With PET-OMAD-S (machine-learned potential), we obtain for Co4HfZrSi4 [C2/m] (+1.5% biaxial strain in the (100) plane, other dimensions held) a total energy per atom referenced to zero strain of 7.568 meV/atom and an average in-plane stress (tensile positive) of 5.957 GPa.

With MACE-MPA-0 (machine-learned potential), we obtain for LaY [P3m1] (shear strain of +0.75% between the [1-100] and [11-20] directions) a total energy per atom referenced to zero strain of 0.117 meV/atom and a shearing stress of 0.144 GPa.